Simulation summary

Task: estimate the r2SCAN result for Ru2IrCo (I4/mmm).
Answer: computed E_gap 0.00 eV

Task: estimate the HSEsol result for an atomically thin sheet of gallium monotelluride.
Answer: computed E_gap 2.17 eV

Q: What does HSE06@PBE give for an atomically thin sheet of molybdenum(IV) telluride (bilayer, one layer rotated by 180°, Te at the hollow site) (remark: doubtful: the step to a band edge, which was taken from another method's bands, may not hold here)?
A: The computed E_gap is 1.51 eV.

Q: What does HSEsol give for InGaAl2P4 (Pm) (1 + 1 superlattice)?
A: The computed E_gap is 1.99 eV.